First-principles data

Formula & Case & Functional & Remark & Result \\
\hline
Na substituting for W in amorphous W$_{64}$B$_{20}$N$_{16}$ & sample mean, one value per site & DFT (r2SCAN) & not checked against measurements; a learned potential made the glass; only 2 sites gave a value; sites were chosen for an easy hop of the host's atom & vacancy binding energy, E$_b$, with a neighbouring W vacancy (positive if attractive) 0.77 eV \\
Na substituting for W in amorphous W$_{39}$Si$_{23}$N$_{38}$ & sample mean, one value per site & PBEsol on r2SCAN geometries & not checked against measurements; a learned potential made the glass; some hops differ from the host atom's; only 2 sites gave a value; sites were chosen for an easy hop of the host's atom & vacancy binding energy, E$_b$, with a neighbouring W vacancy (positive if attractive) -0.33 eV; vacancy-hop activation energy relative to W self-diffusion (migration barrier difference minus binding energy) -0.91 eV \\